cesium titanium bromide CsTiBr₄ in C2/c
functional: r2SCAN+U+rVV10
conduction-band effective mass: 20.00 m_0